First-principles data

At the r2SCAN on HSE06 geometries level, a Feᵢ center in β-silicon nitride (charge +1, spin 3/2, about S6 symmetry, nucleus: N with 3 Si at 1.75 to 1.76 Å, 2.44 Å from the atom with the most spin, mean of 6 alike) (remark: in a test radical the isotropic part was over 25% off the all-electron value) shows an isotropic part of the nitrogen-14 hyperfine tensor of 2.75 MHz and a dipolar hyperfine coupling T of ¹⁴N (A∥ = A_iso + 2T) of 0.68 MHz.